compound & symmetry & case & functional & remark & workfunction [eV] \\
\hline
Ti$_3$Cu$_2$O(001) & P4$_1$32 & 6.6 Å thick film & vdW-DF-cx & - & 3.47 \\
YSc4 & I4/m & (110) surface, 20.7 Å film & GGA-PBEsol & - & 3.10 \\
PtNi$_4$(110) & I4/m & 4.0 Å thick film & HISS & - & 4.25 \\
MoSi$_2$O$_6$(001) & C2/c & 4.9 Å thick film & vdW-DF-cx & - & 4.44 \\
ScPdGa(001) & Pnma & 11.2 Å thick film & HSE06 hybrid DFT & - & 4.42 \\
YZnNiGe2 & I-4m2 & (100) surface, 6.0 Å film & DFT-LDA & - & 4.29 \\
Ti$_4$C(10$\bar{1}$1) & R$\bar{3}$m & 7.7 Å thick film & GGA-PBEsol & - & 3.30 \\
NaMn$_3$O$_6$(010) & C2/m & 16.9 Å thick film & SOGGA & - & 4.33 \\
Y$_4$PdCu$_2$Zn & - & (11$\bar{2}$0) surface slab, thickness ≈ 7 Å, indexed as {110} in the underlying cubic cell, Ag substituted for the outermost Cu & r2SCAN meta-GGA & - & 3.44 \\
Y$_3$Au$_2$Zn(110) & P4/mmm & 7.5 Å thick film & HSE06 hybrid DFT & - & 3.43 \\
NiTi(100) & Pnma & 10.2 Å thick film & DFT-LDA & - & 3.56 \\
Ta$_3$TiC$_4$(11$\bar{2}$0) & R$\bar{3}$m & 6.2 Å thick film & r2SCAN+SOC & - & 4.16 \\
RhPd$_4$Ni$_4$(100) & I4/mmm & 7.9 Å thick film & GGA-PBEsol & - & 4.76 \\
MgScZrIr(110) & F$\bar{4}$3m & 18.8 Å thick film & GGA-PBEsol & doubtful: the cells may differ in a second way, such as a distortion that only some of them made, so their differences needn't come from the stated change & 3.10 \\
Mn$_2$Ga$_5$(100) & P4/mbm & 13.0 Å thick film & GGA-PBEsol & - & 4.26 \\
Ta$_4$NbC$_4$(001) & I4/m & 4.4 Å thick film & DFT-LDA & - & 3.59 \\